hexagonal MnIrGe in #189
functional: DFT (r2SCAN)
magnetization M: 1.35 μ_B/atom

hexagonal Rb2LiMoCl6 in #187
functional: DFT (r2SCAN)
magnetization M: 0.00 μ_B/atom